{"formula": "Cr5O12", "sg": "R-3", "xc": "r2SCAN+U", "mass density [g/cm^3]": 3.02, "energy relative to competing phases [meV/atom]": -7}
{"formula": "hexagonal GeI2", "sg": "P6_3/mmc", "xc": "r2SCAN+D4", "shear modulus G [GPa]": 6, "E-modulus [GPa]": 16}
{"formula": "TmSiO", "sg": "R-3m", "xc": "r²SCAN", "remark": "4f moments left out", "net magnetic moment μ [Bohr magnetons per atom]": 0.00}
{"formula": "tetragonal AgZn2BO4", "sg": "I-42m", "xc": "r²SCAN", "net magnetic moment μ [Bohr magnetons per atom]": 0.00}